Calculated properties

the wet-etch step cleaving the Si-H bond of SiH(GeH₃)₂-H (SiGe cluster model) with OH⁻ and N(CH₃)₄⁺ in water (3 further explicit waters, etchant at 1 mol/L, its parts already together, associative path) was studied in ωB97M-V/C-PCM//B3LYP-D4 (remark: this method missed its lab check; the change with temperature is unreliable; rough, as its top isn't a saddle), where its log10 of the Eyring rate constant per bond (s⁻¹) at 80 °C and 1 M preassociated etchant equals 3.0.
Within r2SCAN-D4/SMD//B3LYP-D4, the aqueous cleavage of the Si-N bond of SiF3-N(SiH3)2 (a cluster model of silicon nitride) by F⁻ (2 further explicit waters, etchant at 1 mol/L, associative path) (remark: this method missed its lab check; the change with temperature is unreliable; ωB97M-V's Si-N barriers are far below those from measured etch rates) is found to have a log10 of the Eyring rate constant per bond (s⁻¹) at 80 °C and 1 M etchant of 6.6.
aqueous-phase silicon–nitrogen bond hydrolysis assisted by NH₃ in silicon nitride modeled as the Si(NH₂)₂(OH)-NH₂ cluster (3 further explicit waters, etchant at 1 mol/L, direct path with no adduct) was studied in ωB97M-V/C-PCM//B3LYP-D4 (remark: this method missed its lab check; the change with temperature is unreliable; ωB97M-V's Si-N barriers are far below those from measured etch rates), where its log10 of the Eyring rate constant per bond (s⁻¹) at 80 °C and 1 M etchant equals 0.7.
the aqueous cleavage of the Si-N bond of Si(NH2)3-NH2 (a cluster model of silicon nitride) by acid hydrolysis with H3O⁺ (2 further explicit waters, etchant at 1 mol/L, associative path) was studied in DLPNO-CCSD(T)/CBS//B3LYP-D4 plus ωB97M-V/SMD solvation (remark: this method missed its lab check; the change with temperature is unreliable; ωB97M-V's Si-N barriers are far below those from measured etch rates), where its log10 of the Eyring rate constant per bond (s⁻¹) at 80 °C and 1 M etchant equals 7.2 and its log10 of the Eyring rate constant per bond (s⁻¹) at 160 °C and 1 M etchant equals 8.5.
the aqueous cleavage of the Nb-O bond of NbO(OH)2-ONbO(OH)2 (a cluster model of Nb2O5) by acid hydrolysis with H3O⁺ (3 further explicit waters, etchant at 1 mol/L, hydrolysis) was studied in PBE0-D3(BJ)/SMD//B3LYP-D4 (remark: this method missed its lab check; the change with temperature is unreliable; the metal has fewer neighbors than in many solids, so may react far more easily than its film; the metal may hold too few waters; ωB97M-V's barriers on metals are below measured ones; forms with a further bridge, which can be much lower, were left out), where its log10 of the Eyring rate constant per bond (s⁻¹) at 80 °C and 1 M etchant equals 7.6 and its log10 of the Eyring rate constant per bond (s⁻¹) at 160 °C and 1 M etchant equals 6.6.
Within r2SCAN-D4/SMD//B3LYP-D4, H₃O⁺-assisted Si–O bond scission by HF in the hafnium silicate cluster SiF₃-OHf(OH)₃ in water (3 further explicit waters, etchant at 1 mol/L, its parts already together, associative path) (remark: this method missed its lab check; the change with temperature is unreliable; the metal has fewer neighbors than in many solids, so may react far more easily than its film; the metal may hold too few waters; forms with a further bridge, which can be much lower, were left out) is found to have a log10 of the Eyring rate constant per bond (s⁻¹) at 80 °C and 1 M preassociated etchant of 6.9.
H₃O⁺-assisted hydrolysis of Ge(OGeH₃)₂(OH)–OGeH₃ (a cluster mimicking GeO₂) at the Ge–O bond in water (3 further explicit waters, etchant at 1 mol/L, associative path) was studied in PBE0-D3(BJ)/SMD//B3LYP-D4 (remark: this method missed its lab check; the change with temperature is unreliable; probably too high, as the hydronium must stay beside the bond), where its log10 of the Eyring rate constant per bond (s⁻¹) at 80 °C and 1 M etchant equals 4.3 and its log10 of the Eyring rate constant per bond (s⁻¹) at 160 °C and 1 M etchant equals 3.8.
the aqueous cleavage of the Si-N bond of Si(OSiH3)2(NH2)-NHSiH3 (a cluster model of silicon oxynitride) by H2PO4⁻ (3 further explicit waters, etchant at 1 mol/L, associative path) was studied in PBE0-D3(BJ)/SMD//B3LYP-D4 (remark: this method missed its lab check; the change with temperature is unreliable; probably overstates the barrier, as another protonated group would leave first; ωB97M-V's Si-N barriers are far below those from measured etch rates), where its log10 of the Eyring rate constant per bond (s⁻¹) at 80 °C and 1 M etchant equals 5.2 and its log10 of the Eyring rate constant per bond (s⁻¹) at 160 °C and 1 M etchant equals 4.6.
the wet chemical oxidation of the Si-Si bond of SiH₂F-SiH₃ (Si cluster model) with aqueous H₂SO₅ (3 further explicit waters, etchant at 1 mol/L, its parts already together, multistep oxidation) was studied in LC-ωPBE-D3(BJ)/SMD//B3LYP-D4 (remark: this method missed its lab check; the change with temperature is unreliable), where its log10 of the Eyring rate constant per bond (s⁻¹) at 80 °C and 1 M preassociated etchant equals -3.8 and its log10 of the Eyring rate constant per bond (s⁻¹) at 130 °C and 1 M preassociated etchant equals -2.8.
Within DLPNO-CCSD(T)/CBS//B3LYP-D4 plus ωB97M-V/SMD solvation, the aqueous reaction Si(CH₃)₂F-OSiH₃ + H2O (Si–O cleavage, low-k organosilicate cluster model) (3 further explicit waters, in pure water, associative path) (remark: this method missed its lab check; the change with temperature is unreliable) is found to have a log10 of the Eyring rate constant per bond (s⁻¹) in pure water at 80 °C of -4.0 and a log10 of the Eyring rate constant per bond (s⁻¹) in pure water at 160 °C of -2.5.
Within LC-ωPBE-D3(BJ)/SMD//B3LYP-D4, H₃O⁺-assisted hydrolysis of InCl₂(H₂O)–AsH₂ (a cluster mimicking InAs) at the In–As bond in water (3 further explicit waters, etchant at 1 mol/L, hydrolysis) (remark: this method missed its lab check; the change with temperature is unreliable; the metal has fewer neighbors than in many solids, so may react far more easily than its film; the metal may hold too few waters; ωB97M-V's barriers on metals are below measured ones) is found to have a log10 of the Eyring rate constant per bond (s⁻¹) at 80 °C and 1 M etchant of 2.9 and a log10 of the Eyring rate constant per bond (s⁻¹) at 160 °C and 1 M etchant of 2.9.
Within PBE0-D3(BJ)/SMD//B3LYP-D4, the aqueous cleavage of the Si-Si bond of Si(OH)2-Si on an edge of a ten-atom cage cut from silicon and capped with H, as on a (100) face (a cluster model of silicon) by acid hydrolysis with H3O⁺ (3 further explicit waters, etchant at 1 mol/L, direct path with no adduct) (remark: this method missed its lab check; the change with temperature is unreliable; probably too high, as the hydronium must stay beside the bond) is found to have a log10 of the Eyring rate constant per bond (s⁻¹) at 80 °C and 1 M etchant of -6.4 and a log10 of the Eyring rate constant per bond (s⁻¹) at 160 °C and 1 M etchant of -5.0.
aqueous hydrolysis of the Si-O bond joining Si(CH₂Cl)(CH₃)₂ and OSiH₃ in a silylated-oxide or low-k-film cluster model, with water as the only reagent (3 further explicit waters, in pure water, associative path) was studied in LC-ωPBE-D3(BJ)/SMD//B3LYP-D4 (remark: this method missed its lab check; the change with temperature is unreliable), where its log10 of the Eyring rate constant per bond (s⁻¹) in pure water at 80 °C equals -8.9 and its log10 of the Eyring rate constant per bond (s⁻¹) in pure water at 160 °C equals -6.6.
aqueous Zr-O scission with H₃PO₄ as the etching species (Zr(OH)₃-OZr(OH)₃ cluster for ZrO₂) (3 further explicit waters, etchant at 1 mol/L, a path on which the metal first binds the new group) was studied in PBE0-D3(BJ)/SMD//B3LYP-D4 (remark: this method missed its lab check; the change with temperature is unreliable; the metal has fewer neighbors than in many solids, so may react far more easily than its film; the metal may hold too few waters; ωB97M-V's barriers on metals are below measured ones; forms with a further bridge, which can be much lower, were left out), where its log10 of the Eyring rate constant per bond (s⁻¹) at 80 °C and 1 M etchant equals 5.2 and its log10 of the Eyring rate constant per bond (s⁻¹) at 160 °C and 1 M etchant equals 6.7.
Within PBE0-D3(BJ)/SMD//B3LYP-D4, the hydrolytic cleavage of Si(CH₃)₃-OH (model cluster for low-k SiOCH) at its Si–O bond with the aid of H₃PO₄ in aqueous medium (3 further explicit waters, etchant at 1 mol/L, associative path) (remark: this method missed its lab check; the change with temperature is unreliable) is found to have a log10 of the Eyring rate constant per bond (s⁻¹) at 80 °C and 1 M etchant of -0.5 and a log10 of the Eyring rate constant per bond (s⁻¹) at 160 °C and 1 M etchant of 0.3.
Within ωB97M-V/C-PCM//B3LYP-D4, the In-N bond-breaking step in wet etching of InN (modeled by the In(NH₂)₂(NH₃)-NHIn(NH₂)₂(NH₃) cluster) by liquid water (3 further explicit waters, in pure water, hydrolysis) (remark: this method missed its lab check; the change with temperature is unreliable; the metal has fewer neighbors than in many solids, so may react far more easily than its film; the metal may hold too few waters; ωB97M-V's barriers on metals are below measured ones; forms with a further bridge, which can be much lower, were left out) is found to have a log10 of the Eyring rate constant per bond (s⁻¹) in pure water at 80 °C of 6.8 and a log10 of the Eyring rate constant per bond (s⁻¹) in pure water at 160 °C of 7.9.
Within LC-ωPBE-D3(BJ)/SMD//B3LYP-D4, OH⁻-induced Si–Si cleavage of Si(SiH₃)F₂-SiH₃ in water (cluster model for Si) (no further explicit waters, etchant at 1 mol/L, associative path) (remark: this method missed its lab check; the change with temperature is unreliable; with so few waters the barrier may be far off) is found to have a log10 of the Eyring rate constant per bond (s⁻¹) at 80 °C and 1 M etchant of 5.4.
the aqueous cleavage of the Ge-Ge bond of GeH2(OH)-GeH3 (a cluster model of germanium) by HF2⁻ with NH4⁺ (3 further explicit waters, etchant at 1 mol/L, its parts already together, direct path with no adduct) was studied in PBE0-D3(BJ)/SMD//B3LYP-D4 (remark: this method missed its lab check; the change with temperature is unreliable; ωB97M-V's barriers for Ge and SiGe are far above those from measured etch rates), where its log10 of the Eyring rate constant per bond (s⁻¹) at 80 °C and 1 M preassociated etchant equals -8.0.
aqueous Si–N bond breaking in Si(NH₂)F₂–NHSiH₃ (model cluster for silicon nitride) by the HO₂⁻ ion without breaking its O–O bond (3 further explicit waters, etchant at 1 mol/L, associative path) was studied in LC-ωPBE-D3(BJ)/SMD//B3LYP-D4 (remark: this method missed its lab check; the change with temperature is unreliable; ωB97M-V's Si-N barriers are far below those from measured etch rates), where its log10 of the Eyring rate constant per bond (s⁻¹) at 80 °C and 1 M etchant equals 6.3.
Within DLPNO-CCSD(T)/CBS//B3LYP-D4 plus ωB97M-V/SMD solvation, the cleavage of the Si–N bond of SiF₂-NH in cyclic SiF₂NH(SiH₂NH), a cluster model for silicon nitride, by aqueous OH⁻ (3 further explicit waters, etchant at 1 mol/L, associative path) (remark: this method missed its lab check; the change with temperature is unreliable; ωB97M-V's Si-N barriers are far below those from measured etch rates) is found to have a log10 of the Eyring rate constant per bond (s⁻¹) at 80 °C and 1 M etchant of 5.5.
HF₂⁻-induced Si–O bond scission in Si(CH₃)F₂–OSiH₃ (low-k OSG cluster model) in aqueous solution (3 further explicit waters, etchant at 1 mol/L, associative path) was studied in LC-ωPBE-D3(BJ)/SMD//B3LYP-D4 (remark: this method missed its lab check; the change with temperature is unreliable; the vibrations don't confirm a saddle), where its log10 of the Eyring rate constant per bond (s⁻¹) at 80 °C and 1 M etchant equals 2.5.
Within DLPNO-CCSD(T)/CBS//B3LYP-D4 plus ωB97M-V/SMD solvation, the reaction of aqueous HF₂⁻ with Si(SiH₃)₃-Cl (a cluster model of Si after halogen etching) that breaks the Si-Cl bond (1 further explicit water, etchant at 1 mol/L, associative path) (remark: this method missed its lab check; the change with temperature is unreliable; with so few waters the barrier may be far off) is found to have a log10 of the Eyring rate constant per bond (s⁻¹) at 80 °C and 1 M etchant of 8.2.
Within LC-ωPBE-D3(BJ)/SMD//B3LYP-D4, the Si–O bond-breaking reaction of the SiO₂ model cluster Si(OSiH₃)₃-OSiH₃ with HF and HCl in water (3 further explicit waters, etchant at 1 mol/L, its parts already together, associative path) (remark: this method missed its lab check; the change with temperature is unreliable) is found to have a log10 of the Eyring rate constant per bond (s⁻¹) at 80 °C and 1 M preassociated etchant of 0.2.
Within ωB97M-V/C-PCM//B3LYP-D4, H₃PO₄-induced splitting of Si(OH)F₂-OSiH₃ (SiO₂ model cluster) at its Si–O bond with H₃O⁺ as co-reactant under aqueous conditions (3 further explicit waters, etchant at 1 mol/L, its parts already together, associative path) (remark: this method missed its lab check; the change with temperature is unreliable) is found to have a log10 of the Eyring rate constant per bond (s⁻¹) at 80 °C and 1 M preassociated etchant of -1.0 and a log10 of the Eyring rate constant per bond (s⁻¹) at 160 °C and 1 M preassociated etchant of -0.5.